CaPd [Cmcm], spin-orbit: if heavy | r2SCAN meta-GGA | r2SCAN square-wire resistivity ρ (w = 8 nm, T = 300 K, any SOC correction included): 30.7 μΩ cm